Calculated properties

Q: What does r2SCAN give for Ge substituted at the Ta position in non-crystalline TaC (mean over sites) (remark: not checked against measurements; a learned potential made the glass; sites were chosen for an easy hop of the host's atom)?
A: The barrier to jump into a neighbouring Ta vacancy is 0.38 eV.